Simulation summary

We ran r2SCAN+rVV10 on Pca2₁ Hf0.5Zr0.5O2 with 6.25% K on cation sites, compensated by vacancies on 4.69% of O sites (stress-free, Hf15Zr15K2O61 SQS supercell, one configuration) (remark: a more distorted form of the stress-free polar phase is lower) and found that its mean net Bader charge of K is 0.81 e, its mean net Bader charge of Hf is 2.72 e, its mean net Bader charge of Zr is 2.67 e and its mean net Bader charge of O is -1.35 e.